First-principles data

* beta-Si$_{3}$N$_{4}$ (0001) surface, 6.0 NH$_{2}$/nm² + 6.0 NH/nm², reaction N-H* + SiH3(NiPr2) → N-SiH3* + HNiPr2 (first ligand exchange), periodic surface cell, 1.50 nm²: r²SCAN+rVV10 d(H–N) at the TS (bond formed) 1.23 angstrom, d(Si–N) at the TS (bond formed) 2.08 angstrom, TS bond length of the N–H bond that is cleaved 1.37 angstrom, TS bond length of the Si–N bond that is cleaved 1.90 angstrom, lower bound on the size of the imaginary frequency along the reaction coordinate at the TS 1139 1/cm
* non-crystalline Al$_{2}$O$_{3}$ with 7.2 surface OH groups per square nanometer, reaction C6H6N* + H2 → aniline + H* at a full inhibitor layer of aniline (bound by aniline + OH* → C6H6N* + H2O; 4.5 per nm²), simulation cell cross-section 1.11 nm²: r²SCAN+rVV10 (remark: one patch of a glass that a learned potential made; the slab has a lower form) d$_{TS}$(H–N) of the bond formed in the reaction 1.59 angstrom, d$_{TS}$(H–Al) of the bond formed in the reaction 1.84 angstrom, transition-state distance of the cleaved H-H bond 0.84 angstrom, shorter of the two scissile nitrogen–aluminum bond distances at the transition state 1.95 angstrom, longer of the two scissile N–Al bond lengths in the TS geometry 2.92 angstrom, lower bound for the imaginary normal-mode frequency of the first-order saddle point 399 1/cm
* methylated amorphous SiO2 (a model of SiOCH), with 2.8 Si-CH3 and 1.4 OH per nm², reaction O-H* + HfCp(NMe2)3 → O-Hf(C5H5)(NMe2)2* + HNMe2 (HfCp(NMe2)3 = (cyclopentadienyl)tris(dimethylamido)hafnium), 1.45 nm² cell: r²SCAN+rVV10 (remark: one patch of a glass that a learned potential made; the slab may have a lower form) d$_{TS}$(H–N) of the bond formed in the reaction 1.31 angstrom, d$_{TS}$(Hf–O) of the bond formed in the reaction 3.50 angstrom, d$_{TS}$(O–H) of the bond cleaved in the reaction 1.16 angstrom, d$_{TS}$(Hf–N) of the bond cleaved in the reaction 2.16 angstrom, lower bound for the imaginary normal-mode frequency of the first-order saddle point 359 1/cm, ΔE$_{ZPE}$ of the transition state with respect to the isolated reactants -0.03 eV
* amorphous InGaZnO4 with 6.9 OH per nm², reaction O-H* + O-Sn(NMe2)3* → (O)2Sn(NMe2)2* + HNMe2 (later ligand exchange; following O-H* + Sn(NMe2)4 → O-Sn(NMe2)3* + HNMe2; the grafted Sn is bonded to two O of the surface), 1.16 nm² cell: r²SCAN+rVV10 (remark: one patch of a glass that a learned potential made) d(H–N) at the TS (bond formed) 1.29 angstrom, TS bond length of the O–H bond that is cleaved 1.23 angstrom, TS bond length of the Sn–N bond that is cleaved 2.21 angstrom, lower bound on the size of the imaginary frequency along the reaction coordinate at the TS 730 1/cm